Simulation summary

crystal, space group, system, functional, remark, formation energy [eV per atom]
TiMo3W2PtAl, Pm, -, DFT (PBEsol), -, -0.20
USnO4, "I4_1/amd, no. 141", -, HSE06 hybrid DFT, doubtful: it includes the strain energy of another functional's geometry, -2.32
Ta4MoS10, "R3m, no. 160", -, r2SCAN+rVV10, -, -1.23
Rb2Ge2Se5, P21/c, -, HSE06 hybrid DFT, -, -0.80
HfTi2O6, "C2/m, no. 12", -, MS2, doubtful: it includes the strain energy of another functional's geometry, -3.32
BeMg3S4, "I-42m, no. 121", -, DFT (PBEsol), -, -1.31
In2Ga2BAs5, "R3m, no. 160", -, r2SCAN meta-GGA, -, -0.16
Ta3MoN2, "P-3m1, no. 164", "P-3m1 ordering, 12% unlike pairs", GAM, doubtful: it includes the strain energy of another functional's geometry, -0.17